Calculated properties

A random mixed crystal of (LaxGd1−x)2O3 (x = 0.25) (space group Ia-3) was studied in r²SCAN, where its mean magnitude of ms(Gd) inside atomic spheres equals 6.85 μ_B.
A random alloy of Co0.5Sc0.5Pt3 (space group Pm-3m) was studied in r²SCAN, where its mean Co–Pt NN distance equals 2.76 Å and its mean Sc–Pt NN distance equals 2.80 Å.
A fluorine vacancy in InMgAgF6 (space group P4_2nm) (Wyckoff 4c, x = 0.17, y = 0.17, z = 0.5, in the chemical potential limit that most favors the defect) was studied in r²SCAN with HSE06 band edges (remark: further charges may be stable), where its formation energy with the Fermi level at midgap equals 1.92 eV.
An isolated Sr solute atom in δ-SnAu was studied in r²SCAN (remark: it replaces Sn; with a chemical potential of -0.26 eV for the replaced atom), where its solution enthalpy referenced to the pure solute element equals -1.56 eV.
Bi4GeTe7 (space group P-3m1) was studied in r²SCAN+rVV10, where its V/N equals 34 A^3/atom.
Nb4O5(001) surface (space group P4_2/nmc) (outermost layer 2 Nb, subsurface 5 O, from the bulk band edges) was studied in r²SCAN, where its CBM depth below vacuum equals 3.8 eV.
Within r²SCAN with HSE06 band edges, a hafnium-on-yttrium substitution in YF3 (space group P-3c1) (remark: further charges may be stable) is found to have a spectral width of the emission at room temperature (h⁺ capture, initial q = 0) of 0.84 eV.
Within r²SCAN+rVV10 with HSE06 band edges, Cd vacancy in AgCd2InSe4 (space group I-42m) (remark: further charges may be stable) is found to have a number of unpaired electrons per defect of charge -1 of 1 and a number of unpaired electrons per defect of charge -2 of 0.00.
Within r²SCAN with HSE06 band edges, interstitial Mg in columbite-type MgV2O6 (space group Pbcn) (remark: further charges may be stable) is found to have a number of unpaired electrons per defect of charge +2 of 0.00 and a number of unpaired electrons per defect of charge +1 of 1.
Mo3BaO10(10-1) surface (space group P2_1/c) (outermost layer 2 O, subsurface O, Mo, MoO, O, half a layer of O, Ba, O, Mo, 2 O, O, 2 O, O and Mo, pattern: 2 of 2 that end so, from the bulk band edges) was studied in HSE06, where its CBM depth below vacuum equals 5.7 eV.
layered perovskite MnK2F4(110) surface (outermost layer half a layer of F, subsurface K2MnF2) was studied in r²SCAN+U, where its occupied surface-state level above the bulk VBM equals 0.12 eV, its bulk CBM minus lowest unoccupied surface-state energy equals 0.16 eV and its direction-averaged surface stress (tensile positive) equals 0.2 N/m.
A tantalum-on-germanium substitution in Ge4Se3S (space group P-1) (atomic position 2i: 0.24, 0.62, 0.62) was studied in r²SCAN+rVV10 with HSE06 band edges, where its (0/-1) charge transition level above the VBM equals 0.97 eV, its (0/-1) charge transition level below the CBM equals 0.48 eV, its (-1/-2) charge transition level above the VBM equals 1.24 eV and its (-1/-2) charge transition level below the CBM equals 0.21 eV.
Within r²SCAN, tantalum interstitial migration in bixbyite In2O3 (q=+5) (remark: In r2SCAN a form with the displaced host atom further from the guest, or the host further rearranged, lies up to 1.2 eV below the lowest compact form; this method missed its lab check) is found to have a barrier to long-range migration in 3D of 1.67 eV.
Within r²SCAN, the (110) surface of UMn2 (space group Fd-3m) (ending in half a plane of Mn over UMn) is found to have a direction-averaged surface stress (tensile positive) of 0.3 N/m.
A random mixed crystal of InxAl1−xP (x = 0.492) (space group F-43m) was studied in r²SCAN+rVV10, where its mean In–P NN distance equals 2.53 Å and its mean Al–P NN distance equals 2.38 Å.
An aluminum-on-zinc substitution in Ga3ZnON3 (space group P1) (1a site at x = 0.49, y = 0.5, z = 0.5, in equilibrium with the competing phases the host would decompose into) was studied in r²SCAN with HSE06 band edges (remark: further charges may be stable), where its defect formation energy ΔHD,q (q = +1, EF = EV) equals -1.21 eV and its defect formation energy ΔHD,q (q = 0, EF = EV) equals 1.37 eV.
FeDyO3(100) surface (space group Pnma) (outermost layer 2 O, subsurface Dy, from the bulk band edges) was studied in r²SCAN+U (remark: 4f levels left out), where its CBM depth below vacuum equals 3.6 eV.
A silver vacancy in AgLaOS (space group P4/nmm) (growth conditions giving the lowest defect formation energy) was studied in r²SCAN with HSE06 band edges (remark: The perfect crystal gains by a distortion that a defect or a carrier set off in another calculation, so it is probably unstable at 0 K, and these numbers are for the undistorted form), where its formation energy with the Fermi level at midgap equals -0.29 eV.
A selenium vacancy in Cd4Se3S (space group Pmn2_1) (position 2a, x/a = 0, y/b = 0.16, z/c = 0.62) was studied in DD-RSH-CAM (remark: further charges may be stable), where its (+2/0) charge transition level above the VBM equals 1.52 eV and its (+2/0) charge transition level below the CBM equals 0.72 eV.
Within r²SCAN, Al2BiS4(101) surface (space group P4/nnc) (outermost layer half a layer of S, subsurface half a layer of Al, half a layer of S, S, Al, S and Bi, from the bulk band edges) is found to have an ionization energy of 6.9 eV.
The (100) surface of TmAu3 (space group Pmmn) (ending in TmAu3 over TmAu3) was studied in r²SCAN, where its work function equals 4.2 eV.
Diffusion of zirconium-site hafnium via zirconium vacancies in monoclinic ZrO2 (space group P2_1/c) (q=-4) was studied in r²SCAN, where its migration energy barrier along the [0 0 1] direction equals 2.81 eV, its highest transition state energy for dopant hopping equals 2.26 eV, its two-dimensional migration barrier ΔEm in the (1 0 0) plane (upper limit) equals 3.07 eV and its upper-bound estimate of the three-dimensional migration energy barrier equals 3.77 eV.
Within HSE06, a carbon vacancy in LiC2O2 (space group C2/m) (atomic position 4i: 0.36, 0, 0.33) is found to have a (+1/0) charge transition level above the VBM of 0.95 eV, a (+1/0) charge transition level below the CBM of 2.75 eV, a (0/-1) charge transition level above the VBM of 2.97 eV and a (0/-1) charge transition level below the CBM of 0.73 eV.
A barium vacancy in BaGe2O5 (space group Cmce) was studied in r²SCAN with HSE06 band edges, where its zero-phonon line for electron capture in charge state -1 equals 2.44 eV, its structural relaxation energy after a defect of charge -1 captures an electron equals 1.30 eV, its mean phonon energy ħω for electron capture at q = -1 equals 55 meV, its Huang–Rhys factor (lower bound) for electron capture in the -1 charge state equals 23.8, its classical energy barrier to non-radiative electron capture by the defect in charge state -1 equals 0.25 eV and its emission maximum assuming radiative electron capture by a center of charge -1 equals 1.14 eV.
Zn5SeS4(001) surface (space group I-4m2) (outermost layer half a layer of Zn, subsurface S, Zn, S, Zn and Se, from the bulk band edges) was studied in r²SCAN, where its ionization energy equals 5.7 eV.
Within r²SCAN+rVV10 with HSE06 band edges, an aluminum-on-magnesium substitution in ZnMg3Te4 (space group P-43m) (growth conditions giving the lowest defect formation energy) (remark: further charges may be stable) is found to have a formation energy with the Fermi level at midgap of 0.05 eV.
Fe2Rb8O7(110) surface (space group P2_1/c) (outermost layer Rb, subsurface Rb and, on the other side, outermost layer Rb, subsurface O and Rb) was studied in r²SCAN+U, where its mean surface excess energy per unit area equals 0.41 J/m^2, its occupied surface-state level above the bulk VBM equals 0.40 eV, its bulk CBM minus lowest unoccupied surface-state energy equals 0.95 eV and its mean tensile surface stress τ (in-plane average) equals 0.2 N/m.
Within r²SCAN, the (110) surface of α-Cu2P2O7 (space group C2/c) (ending in 3 O over Cu, from the bulk band edges) is found to have a CBM depth below vacuum of 5.2 eV.
Within r²SCAN with HSE06 band edges, a lanthanum-on-strontium substitution in Au2Sr4BaO8 (space group I4/mmm) (growth conditions giving the lowest defect formation energy) (remark: further charges may be stable) is found to have a defect formation energy ΔHD,q (q = +1, EF = EV) of -1.11 eV and a defect formation energy ΔHD,q (q = -1, EF = EV) of 4.50 eV.
trigonal V6C5(2-1-14) surface (outermost layer V6C5, subsurface V6C5) was studied in r²SCAN, where its surface energy σ equals 2.0 J/m^2.
Pd3Ni(100) surface (space group P4/mmm) (outermost layer 2 Pd, subsurface NiPd) was studied in r²SCAN, where its work function equals 4.6 eV.
A fluorine-on-sulfur substitution in IrS2 (space group Pnma) (on the 4c site with fractional coordinates (0.49, 0.25, 0.72)) was studied in r²SCAN with HSE06 band edges, where its zero-phonon line for hole capture in charge state 0 equals 0.79 eV, its relaxation energy E_rel (hole capture, initial charge 0) equals 0.11 eV, its mean energy of the phonons coupled to hole capture by a centre of charge 0 equals 32 meV, its lower bound on the Huang–Rhys factor S for hole capture in charge state 0 equals 3.4, its classical barrier for nonradiative hole capture in charge state 0 equals 1.10 eV and its photoluminescence peak energy for radiative recombination of a valence-band hole with the defect in charge state 0 equals 0.69 eV.